r²SCAN+rVV10 gives one Ne atom in amorphous-phase SnO2 (remark: not checked against measurements; a learned potential made the glass) a binding energy at the deepest site in the host (free gas as zero, negative if bound, median across 5 cells) of 0.48 eV and a zero-point-corrected solution energy at the lowest-energy site (gas-phase reference, negative when bound, median over 5 cells) of 0.53 eV. a mean-field microkinetic model on r²SCAN+rVV10//rev-vdW-DF2 (worse than guessing on published processes) gives the EBCHDRu/O2 thermal ALD process for Ru on Ru(10-11) (doses: 10 Pa for 2 s then 100 Pa for 10 s, with 5 s purges, PhEt: ethylbenzene, chd: 1,3-cyclohexadiene) (remark: this model missed its lab check; the model has no sink for the precursor's carbon, so any that stays limits growth; no sign that the precursor is stable; saturation is unsure, as dense layers rebuild the surface) an upper bound of the ALD temperature window, 50–400 °C scan of 400 °C. HSE06 predicts that germanium and tin co-doped ZrO2, monoclinic P21/c polymorph, 6.25% and 6.25% of cation sites respectively (stress-free, one quasi-random Zr28Ge2Sn2O64 cell) (remark: not checked against measurements) has a calculated electronic band gap (counting any defect levels) of 5.26 eV. r²SCAN ΔSCF on r²SCAN+rVV10 geometries gives a Hf atom (bonded to 4 N, and to O of the surface) of intact adsorbed Hf(NEt2)4 on hydroxylated monoclinic HfO2(-111), with 2.3 terminal OH and 2.3 bridging OH per nm² (coverage 0.57 per nm²) (remark: its lab check passed, but had no case like this; at best metastable, as a reacted form is lower; less sure for a transition metal in a compound) a Hf 4f7/2 CLS relative to the substrate component of -1.43 eV, an initial-state component of the Hf 4f7/2 binding energy shift with respect to the substrate line of -1.35 eV and a core-hole screening contribution to the Hf 4f7/2 BE shift relative to the substrate signal of -0.08 eV. optB88-vdW//rev-vdW-DF2 gives Zr(CH3)2Cp adsorbed on Al-terminated D023-ZrAl3(110) (remark: the same calculation in rev-vdW-DF2 missed its lab check) a formation energy w.r.t. Zr(s) + CH4(g) + H2(g) of 4.39 eV. r²SCAN+rVV10 predicts that the reaction Ba(CH3)* + F* + CH4(g) → Ba(CH3)2* + HF(g) at a top Ba atom (originally bonded to 7 F) on (111) facet of BaF2 (1.48 nm² cell) (remark: not checked against measurements) has a reaction energy of ligand uptake of 3.19 eV. r2SCAN gives Be diffusion via vacancies in intermetallic TiAl3 in I4/mmm (on Al's site, paired with a vacancy of Al) (remark: not checked against measurements; activation energies built on it missed their lab check) a migration barrier within the (001) plane of 1.25 eV, an E_m (3D), upper bound of 1.51 eV and an E_saddle,max (solute hops) − E_min (solute–vacancy pair) of 1.25 eV. B3LYP-D4/C-PCM gives the third transition state in the aqueous cleavage of the Al-N bond of Al(OH)2(H2O)-NHAl(OH)2(H2O) (a cluster model of AlN) by oxalic acid (3 further explicit waters, etchant at 1 mol/L, a path on which the metal first binds the new group; at this point: Al-N breaks) an aluminum–nitrogen separation along the bond to the leaving group of 3.257 angstrom and an imaginary frequency magnitude of 53 cm-1. harmonic transition-state theory on r²SCAN+rVV10//rev-vdW-DF2 gives SiHCl3* → SiCl3* + H* over Si-terminated TaSi2(10-12) in the presence of 7.9 CH3O per nm² (1.53 nm² cell) (remark: the same calculation in rev-vdW-DF2 missed its lab check on clean surfaces' barriers; the surface itself rearranges; the layer rearranges into a lower form than its reference; an adsorbed state may be short-lived; the layer has a lower arrangement that the search missed; counts from the reactant's rearranged layer; the search may have missed a lower arrangement of the layer; may include a further rebuilding of the surface; the barrier may be too low, as DFT didn't follow the whole path; may be too fast, as any rise to the separated fragments isn't counted) a log10 k_fwd (s⁻¹) at 200 °C of 6.9, a log10 k_fwd (s⁻¹) at 300 °C of 8.0 and a log10 k_fwd (s⁻¹) at 400 °C of 8.7. r²SCAN+rVV10 predicts that one NH3 molecule in silicon-rich amorphous SiN:H network in which H makes up 13% of the atoms (Si52N56H16 cell) (at one cell's lowest site, centred 1.93 Å from the nearest atom of the undisturbed glass, closest contact N to H 1.88 Å, at rest) (remark: the glass is a bond-switching model; for the intact gas, which may also react with the glass) has a rigid-host harmonic frequency ω of guest mode 7 (in descending order of frequency) of 450 cm-1, a rigid-host harmonic frequency ω of guest mode 8 (in descending order of frequency) of 400 cm-1, a rigid-host harmonic frequency ω of guest mode 9 (in descending order of frequency) of 210 cm-1, a rigid-host harmonic frequency ω of guest mode 10 (in descending order of frequency) of 150 cm-1, a rigid-host harmonic frequency ω of guest mode 11 (in descending order of frequency) of 120 cm-1 and a rigid-host harmonic frequency ω of guest mode 12 (in descending order of frequency) of 110 cm-1. PBEsol predicts that the band of the bend of CH bonded to two C and Co (mixed with the C-C stretch of CH bonded to two C and Co; the 4th highest in wavenumber of 6 such; 2 modes per cell) at the reacting site after the step CoCp(CO)2 → Co(C5H5)(CO)* + CO* on bare Ir(111) (1.0 nm² cell) (remark: not checked against measurements; the product may have lower forms) has an IR intensity per cell with the field normal to the surface of 0.5 km/mol. LAK on r²SCAN geometries gives an In atom (bonded to 5 O; 3.73 Å from the defect) at an O vacancy (charge 0; the missing O was bonded to 1 In and 2 Ga; nearest metals In at 1.3 Å, Ga at 1.6 Å, In at 3.5 Å, Ga at 3.5 Å and Ga at 3.5 Å) in amorphous In-Ga oxide (In:Ga = 1:1) (remark: such values missed their lab check, which had only other elements; a learned potential made the glass; includes a lasting rearrangement of the glass; the sign means little, as η is near 1) a quadrupole coupling constant C_Q of ¹¹⁵In of -94 MHz.